When Ca3Mg5F16 (P21/c, #14) is calculated with r2SCAN+rVV10, the mean atomic volume is 11.8 Å³/atom.